NbSiSb (space group P4/nmm, #129) / r2SCAN, for the best-conducting or the mean polarisation / energy ħω_pl of the lowest plasma resonance (highest-conductivity or mean polarisation) 19.28 eV
Ni2ZnGe (space group Fm-3m) / r2SCAN, for the best-conducting or the mean polarisation (remark: above a zero of ε1 at 1.81 eV that is too damped to count) / energy ħω_pl of the lowest plasma resonance (highest-conductivity or mean polarisation) 19.20 eV
CaPdZn4 (space group P-6m2, #187), wavelength: 532, thickness: 10 / PBEsol, for the best-conducting or the mean polarisation / energy ħω_pl of the lowest plasma resonance (highest-conductivity or mean polarisation) 11.19 eV
ThSi2-type barium digermanide (space group I4_1/amd, #141) / r2SCAN+rVV10, for the best-conducting or the mean polarisation (remark: above a zero of ε1 at 0.60 eV that is too damped to count) / energy ħω_pl of the lowest plasma resonance (highest-conductivity or mean polarisation) 11.82 eV